Computed values

low-density non-crystalline InGaZnO4 (mass density 5.53 g/cm³), Ga atom (with a share of the trapped electrons; neighbours O at 1.86, 1.91 and 1.91 Å; nearest metal Zn at 2.49 Å; 1.87 Å from the defect) at an O vacancy (charge 0; the missing O was bonded to 1 Ga and 2 Zn; nearest metals Zn at 1.7 Å, Ga at 1.9 Å, Zn at 2.5 Å, Zn at 3.3 Å and Ga at 3.8 Å); r2SCAN (remark: such values missed their lab check; a learned potential made the glass; it may ionize in a larger cell); NQCC C_Q for Ga-71: -14.7 MHz; EFG tensor asymmetry: 0.41
Ga2O3 (amorphous), Ga atom (bonded to 4 O; 3.84 Å from the defect) at an O vacancy (charge +2; the missing O was bonded to 3 Ga; nearest metals Ga at 2.1 Å, Ga at 2.4 Å, Ga at 3.0 Å, Ga at 3.2 Å and Ga at 3.5 Å); LAK on r2SCAN geometries (remark: such values missed their lab check; a learned potential made the glass; the structure isn't a minimum in HSE06; includes a lasting rearrangement of the glass); NQCC C_Q for Ga-71: 33.3 MHz